Simulation summary

At the harmonic transition-state theory on RPBE//rev-vdW-DF2 level, the reaction Al(CH3)(Cp)* → Al(CH3)* + (Cp)* on Al/Ir-terminated IrAl(110) shows a log10 k_fwd (s⁻¹) at 200 °C of 9.8, a log10 k_fwd (s⁻¹) at 300 °C of 10.4, a log10 k_fwd (s⁻¹) at 400 °C of 10.9 and a 300 °C reverse rate constant per site at unit coverages, log10(k/s⁻¹) of 8.5. At the harmonic transition-state theory on r2SCAN+rVV10//rev-vdW-DF2 level, the reaction Al(C2H5)* → Al* + C2H5* on Al-terminated θ-CuAl2(001) (remark: the same calculation in rev-vdW-DF2 missed its lab check on barriers) shows a log10 k_fwd (s⁻¹) at 200 °C of 7.7, a log10 k_fwd (s⁻¹) at 300 °C of 8.4, a log10 k_fwd (s⁻¹) at 400 °C of 9.0 and a 300 °C reverse rate constant per site at unit coverages, log10(k/s⁻¹) of 8.1. At the harmonic transition-state theory on optB88-vdW//rev-vdW-DF2 level, the splitting of adsorbed cyclo[CH(SiI)CHCHCHCH] into surface-bound Cp and SiI fragments on the PtSi(011) slab terminated by silicon (cell edges b < a < c) (remark: the same calculation in rev-vdW-DF2 missed its lab check on barriers) shows a log10 k_fwd (s⁻¹) at 200 °C of 6.8, a log10 k_fwd (s⁻¹) at 300 °C of 8.0, a log10 k_fwd (s⁻¹) at 400 °C of 8.9 and a 300 °C reverse rate constant per site at unit coverages, log10(k/s⁻¹) of 11.1. At the harmonic transition-state theory on r2SCAN+rVV10//rev-vdW-DF2 level, the reaction MoHBr3* → MoBr3* + H* on Mo(110) (remark: the same calculation in rev-vdW-DF2 missed its lab check on barriers; the path may rise further; only an estimate, as no saddle converged; a reactant or product has no intact minimum; further bonds break past the saddle) shows a log10 k_fwd (s⁻¹) at 200 °C of 9.4, a log10 k_fwd (s⁻¹) at 300 °C of 9.9 and a log10 k_fwd (s⁻¹) at 400 °C of 10.2. At the harmonic transition-state theory on optB88-vdW//rev-vdW-DF2 level, the Rh(CH3)(PF3)2 + H → Rh(PF3)2 + CH4 reaction with all species adsorbed on Rh(111) (remark: the same calculation in rev-vdW-DF2 missed its lab check on barriers) shows a log₁₀(k_1/s⁻¹), forward step, per site with θ = 1 for each adsorbed reactant, T = 200 °C of 6.5, a log₁₀(k_1/s⁻¹), forward step, per site with θ = 1 for each adsorbed reactant, T = 300 °C of 7.7, a log₁₀(k_1/s⁻¹), forward step, per site with θ = 1 for each adsorbed reactant, T = 400 °C of 8.5 and a 300 °C reverse rate constant per site at unit coverages, log10(k/s⁻¹) of 4.7. According to harmonic transition-state theory on r2SCAN+rVV10//rev-vdW-DF2, the reaction Al(CH3CH(CH2)CH3)2* → Al(CH3CH(CH2)CH3)* + CH3CH(CH2)CH3* on Al-terminated Al3Ti(110) (remark: the same calculation in rev-vdW-DF2 missed its lab check on barriers; no saddle was found on the path) has a log10 k_fwd (s⁻¹) at 200 °C of 12.9, a log10 k_fwd (s⁻¹) at 300 °C of 13.0, a log10 k_fwd (s⁻¹) at 400 °C of 13.0 and a 300 °C reverse rate constant per site at unit coverages, log10(k/s⁻¹) of 12.8. According to harmonic transition-state theory on rev-vdW-DF2, scission of surface-bound AlH(CH3)2Br into surface-bound AlH(CH3)Br and CH3 on the Al/Sc termination of Al3Sc(111) (remark: this method missed its lab check on barriers; only an estimate, as no saddle converged; further bonds break past the saddle) has a log10 k_fwd (s⁻¹) at 200 °C of 1.9, a log10 k_fwd (s⁻¹) at 300 °C of 3.7, a log10 k_fwd (s⁻¹) at 400 °C of 4.9 and a 300 °C reverse rate constant per site at unit coverages, log10(k/s⁻¹) of 3.8. According to harmonic transition-state theory on r2SCAN+rVV10//rev-vdW-DF2, the reaction Ti(N(CH3)2)(Cp)* → Ti(Cp)* + N(CH3)2* on N/Ti-terminated TiN(100) (remark: the same calculation in rev-vdW-DF2 missed its lab check on barriers; the saddle has no imaginary mode on a rigid slab) has a log10 k_fwd (s⁻¹) at 200 °C of -5.0, a log10 k_fwd (s⁻¹) at 300 °C of -1.8, a log10 k_fwd (s⁻¹) at 400 °C of 0.5 and a 300 °C reverse rate constant per site at unit coverages, log10(k/s⁻¹) of 9.3. According to harmonic transition-state theory on r2SCAN+rVV10//rev-vdW-DF2, the reaction Ni(iPr-amd)2* → Ni(CH3CH(CH3)NC(CH2)NCH(CH3)CH3)(iPr-amd)* + H* on Ni/Si-terminated NiSi(111) precovered with 2.6 H per nm² (1.54 nm² cell, iPr-amd: N,N'-diisopropylacetamidinate) (remark: the same calculation in rev-vdW-DF2 missed its lab check on clean surfaces' barriers; the surface itself rearranges; the layer rearranges into a higher form than its reference, and a lower one may exist; may be too fast, as any rise to the separated fragments isn't counted) has a log10 k_fwd (s⁻¹) at 200 °C of 2.5, a log10 k_fwd (s⁻¹) at 300 °C of 4.3 and a log10 k_fwd (s⁻¹) at 400 °C of 5.6. At the harmonic transition-state theory on r2SCAN+rVV10//rev-vdW-DF2 level, the elementary step CH3C(C)CCH2* → CH3CC* + CH2C* on the Ru/Si-terminated (110) surface of RuSi in the CsCl structure type (remark: the same calculation in rev-vdW-DF2 missed its lab check on barriers) shows a log10 k_fwd (s⁻¹) at 200 °C of 2.2, a log10 k_fwd (s⁻¹) at 300 °C of 4.3, a log10 k_fwd (s⁻¹) at 400 °C of 5.7 and a 300 °C reverse rate constant per site at unit coverages, log10(k/s⁻¹) of 6.8. According to harmonic transition-state theory on r2SCAN+rVV10//rev-vdW-DF2, the reaction cyclo[C(CHCH)CH(O)CHCHCHCH]* + O* → cyclo[C(CHC)CH(O)CHCHCHCH]* + OH* on Ru(10-15) (remark: the same calculation in rev-vdW-DF2 missed its lab check on barriers) has a log₁₀(k_1/s⁻¹), forward step, per site with θ = 1 for each adsorbed reactant, T = 200 °C of -2.0, a log₁₀(k_1/s⁻¹), forward step, per site with θ = 1 for each adsorbed reactant, T = 300 °C of 0.6, a log₁₀(k_1/s⁻¹), forward step, per site with θ = 1 for each adsorbed reactant, T = 400 °C of 2.5 and a 300 °C reverse rate constant per site at unit coverages, log10(k/s⁻¹) of -2.9. At the harmonic transition-state theory on optB88-vdW//rev-vdW-DF2 level, the reaction cyclo[CH2CH2CH2CH2CH2]* → cyclo[CH2CH2CH2CH2CH]* + H* on Al-terminated γ-TiAl(110) (remark: the same calculation in rev-vdW-DF2 missed its lab check on barriers) shows a log10 k_fwd (s⁻¹) at 200 °C of -2.3, a log10 k_fwd (s⁻¹) at 300 °C of 0.1, a log10 k_fwd (s⁻¹) at 400 °C of 1.9, a 300 °C reverse rate constant per site at unit coverages, log10(k/s⁻¹) of 1.9 and a log10 of the reactive uptake coefficient per gas-surface collision at T = 300 °C of -11.7. At the harmonic transition-state theory on optB88-vdW//rev-vdW-DF2 level, the CH3CH* fragmentation step giving CH3* + CH* on an Ni(111) slab (remark: the same calculation in rev-vdW-DF2 missed its lab check on barriers) shows a log10 k_fwd (s⁻¹) at 200 °C of 3.1, a log10 k_fwd (s⁻¹) at 300 °C of 4.8, a log10 k_fwd (s⁻¹) at 400 °C of 6.0 and a 300 °C reverse rate constant per site at unit coverages, log10(k/s⁻¹) of 4.2. At the harmonic transition-state theory on RPBE//rev-vdW-DF2 level, the reaction SiH3OC(CH3)(CHC(CH3)(O))* → acac* + SiH3* on Si-terminated NiSi2(111) (acac: acetylacetonate) (remark: a lower, chelated state may have been missed) shows a log10 k_fwd (s⁻¹) at 200 °C of 5.9, a log10 k_fwd (s⁻¹) at 300 °C of 7.3 and a log10 k_fwd (s⁻¹) at 400 °C of 8.2. According to harmonic transition-state theory on r2SCAN+rVV10//rev-vdW-DF2, the reaction IrO(Me-amd)* → IrO* + Me-amd* on Ir(111) (Me-amd: N,N'-dimethylacetamidinate) (remark: the same calculation in rev-vdW-DF2 missed its lab check on barriers) has a log10 k_fwd (s⁻¹) at 200 °C of 11.1, a log10 k_fwd (s⁻¹) at 300 °C of 11.4, a log10 k_fwd (s⁻¹) at 400 °C of 11.6 and a 300 °C reverse rate constant per site at unit coverages, log10(k/s⁻¹) of 6.8. At the harmonic transition-state theory on optB88-vdW//rev-vdW-DF2 level, the CH3N(CH2)CH2C(CH2)O* fragmentation step giving CH2C(CH2)O* + CH3NCH2* on an Cu(111) slab (remark: the same calculation in rev-vdW-DF2 missed its lab check on barriers) shows a log10 k_fwd (s⁻¹) at 200 °C of 3.0, a log10 k_fwd (s⁻¹) at 300 °C of 4.9, a log10 k_fwd (s⁻¹) at 400 °C of 6.3 and a 300 °C reverse rate constant per site at unit coverages, log10(k/s⁻¹) of 2.1. At the harmonic transition-state theory on rev-vdW-DF2 level, *CH3CHCH → *CH3CCH + *H over Co(0001) (remark: this method missed its lab check on barriers) shows a log10 k_fwd (s⁻¹) at 200 °C of 11.1, a log10 k_fwd (s⁻¹) at 300 °C of 11.4, a log10 k_fwd (s⁻¹) at 400 °C of 11.5 and a 300 °C reverse rate constant per site at unit coverages, log10(k/s⁻¹) of 4.2. According to harmonic transition-state theory on r2SCAN+rVV10//rev-vdW-DF2, the reaction Ti(CH3)2Cp2* → Ti(cyclo[CCHCHCHCH])(CH3)2(Cp)* + H* on Si-terminated TiSi(210) (axes b < c < a) (remark: the same calculation in rev-vdW-DF2 missed its lab check on barriers) has a log10 k_fwd (s⁻¹) at 200 °C of 0.9, a log10 k_fwd (s⁻¹) at 300 °C of 3.0, a log10 k_fwd (s⁻¹) at 400 °C of 4.4, a 300 °C reverse rate constant per site at unit coverages, log10(k/s⁻¹) of -1.7 and a log10 of the reactive uptake coefficient per gas-surface collision at T = 300 °C of -5.3. At the harmonic transition-state theory on optB88-vdW//rev-vdW-DF2 level, the reaction Co(tmeda)Cl2* + Al(C2H5)2* → Co(tmeda)Cl* + Al(C2H5)2Cl* on Al/Co-terminated CoAl(110) (tmeda: tetramethylethylenediamine) (remark: the same calculation in rev-vdW-DF2 missed its lab check on barriers; only an estimate, as no saddle converged) shows a log₁₀(k_1/s⁻¹), forward step, per site with θ = 1 for each adsorbed reactant, T = 200 °C of 8.3, a log₁₀(k_1/s⁻¹), forward step, per site with θ = 1 for each adsorbed reactant, T = 300 °C of 8.9, a log₁₀(k_1/s⁻¹), forward step, per site with θ = 1 for each adsorbed reactant, T = 400 °C of 9.4 and a 300 °C reverse rate constant per site at unit coverages, log10(k/s⁻¹) of 2.4. At the harmonic transition-state theory on rev-vdW-DF2 level, the reaction CHC* → C2* + H* on Mo/N-terminated β-Mo2N(001) (remark: this method missed its lab check on barriers) shows a log10 k_fwd (s⁻¹) at 200 °C of 2.6, a log10 k_fwd (s⁻¹) at 300 °C of 4.4, a log10 k_fwd (s⁻¹) at 400 °C of 5.7 and a 300 °C reverse rate constant per site at unit coverages, log10(k/s⁻¹) of 4.6. According to harmonic transition-state theory on optB88-vdW//rev-vdW-DF2, splitting of chemisorbed SiBrI2 into adsorbed SiI2 and a bromine adatom on Si-terminated WSi2(112) with the tetragonal structure (remark: the same calculation in rev-vdW-DF2 missed its lab check on barriers; the saddle has no imaginary mode on a rigid slab) has a log10 k_fwd (s⁻¹) at 200 °C of 11.4, a log10 k_fwd (s⁻¹) at 300 °C of 11.6 and a log10 k_fwd (s⁻¹) at 400 °C of 11.7. At the harmonic transition-state theory on optB88-vdW//rev-vdW-DF2 level, the reaction Mo(Cp)* → Mo* + (Cp)* on Si-terminated tetragonal MoSi2(112) (remark: the same calculation in rev-vdW-DF2 missed its lab check on barriers; a much lower path may exist) shows a log10 k_fwd (s⁻¹) at 200 °C of -16.1, a log10 k_fwd (s⁻¹) at 300 °C of -11.0 and a log10 k_fwd (s⁻¹) at 400 °C of -7.4. According to harmonic transition-state theory on optB88-vdW//rev-vdW-DF2, dissociation of adsorbed SiHF2 into SiF2* and H* on Si-terminated CoSi2(111) (remark: the same calculation in rev-vdW-DF2 missed its lab check on barriers) has a log10 k_fwd (s⁻¹) at 200 °C of 8.6, a log10 k_fwd (s⁻¹) at 300 °C of 9.2, a log10 k_fwd (s⁻¹) at 400 °C of 9.7 and a 300 °C reverse rate constant per site at unit coverages, log10(k/s⁻¹) of 8.7. At the harmonic transition-state theory on optB88-vdW//rev-vdW-DF2 level, the reaction Ta(HI)(NH)I2* → Ta(NH)I2* + HI* on N-terminated ε-TaN(10-11) (remark: the same calculation in rev-vdW-DF2 missed its lab check on barriers; only an estimate, as no saddle converged) shows a log10 k_fwd (s⁻¹) at 200 °C of 11.8, a log10 k_fwd (s⁻¹) at 300 °C of 11.9, a log10 k_fwd (s⁻¹) at 400 °C of 12.0 and a 300 °C reverse rate constant per site at unit coverages, log10(k/s⁻¹) of 3.1.